First-principles data

compound; symmetry; theory; remark; ΔE_mix vs. P4/nmm CaCuAsF and P4/nmm PbCuAsF [meV atom⁻¹]
tetragonal Ca3PbCu4As4F4; I4mm; PET-MAD-S 1.6 (machine-learned potential); doubtful: the cell and its end members may not have kept one structure; -5.365